First-principles data

We ran optB88-vdW//rev-vdW-DF2 on the elementary step Si2H6_ad → 2 SiH3_ad on Mo(110) with a F precoverage of 7.1 × 10¹⁴ atoms/cm² (1.12 nm² cell) (remark: the same calculation in rev-vdW-DF2 missed its lab check on clean surfaces' barriers; the layer rearranges into a higher form than its reference, and a lower one may exist; an adsorbate has partly split; an adsorbed state may be short-lived; it may split as it lands; further bonds break past the saddle) and found that its activation energy from the adsorbed reactant is 0.22 eV.

When CH2* → CH* + H* on Ru(10-11) is calculated with RPBE//rev-vdW-DF2, the activation energy from the adsorbed reactant is 0.17 eV.

We ran optB88-vdW//rev-vdW-DF2 on the reaction CHC* → C2* + H* on Si-terminated hexagonal MoSi2(10-11) (remark: the same calculation in rev-vdW-DF2 missed its lab check; the barrier may be too low, as DFT didn't follow the whole path) and found that its activation energy from the adsorbed reactant is 1.80 eV.

When the reaction IrO(Cp)* → Ir(Cp)* + O* on Ir(211) is calculated with r²SCAN+rVV10//rev-vdW-DF2 (remark: the same calculation in rev-vdW-DF2 missed its lab check), the activation energy from the adsorbed reactant is 0.39 eV.

When the reaction CHCHC* → CHC* + CH* on Si/Ti-terminated C54-TiSi2(131) (axes a < b < c) is calculated with RPBE//rev-vdW-DF2, the activation energy from the adsorbed reactant is 1.18 eV.

We ran optB88-vdW//rev-vdW-DF2 on the reaction Rh(EtCp)(cod)* → Rh(cod)* + (EtCp)* on Rh(211) (cod: 1,5-cyclooctadiene) (remark: the same calculation in rev-vdW-DF2 missed its lab check; the barrier may be far too high, as the path may not begin at the reactant's lowest pose) and found that its activation energy from the adsorbed reactant is 0.47 eV and its saddle-point energy with respect to the gaseous reactant is -2.70 eV.

We ran rev-vdW-DF2 on the reaction Me-amd* → CH3NC(CH2)NCH3* + H* on Si-terminated NiSi2(111) (Me-amd: N,N'-dimethylacetamidinate) (remark: this method missed its lab check) and found that its activation energy from the adsorbed reactant is 1.00 eV.

We ran optB88-vdW//rev-vdW-DF2 on Al(CH3)3Cl(ads) → Al(CH3)3(ads) + Cl(ads) on Al-terminated RuAl(100) (remark: the same calculation in rev-vdW-DF2 missed its lab check; an adsorbate has partly split) and found that its activation energy from the adsorbed reactant is 0.01 eV.